First-principles data

With PBEsol, we obtain for the F_O defect (site 3 of 8) in SnSiO4 in P2_1 (1 in 16) a substitution energy of 1.3 eV.

Calculations on GaBAs2 in R3m with SevenNet-0 (machine-learned potential) yield an energy of formation of 0.0 eV per atom.

Calculations on ZnMgF4 in I4_1md with PBEsol yield a mean electronic relative permittivity of 2.266, a long-wavelength refractive index (mean over directions) of 1.506 and a birefringence (extraordinary less ordinary index) of 0.020. Experiment gives ZnMgF4 (phase not stated) a refractive index of 1.41 (at 589 nm, greatest principal value).

With PBE, we obtain for ZrHfN2 in P-6m2 a density of states within about 0.4 eV of the Fermi level of 0.244 states/eV per atom.